Computed values

MnGa2Al6 (P-62c) | SCAN (remark: doubtful: it includes the strain energy of another functional's geometry) | E − E(P-62m order, 0% unlike pairs): 65.67 meV atom⁻¹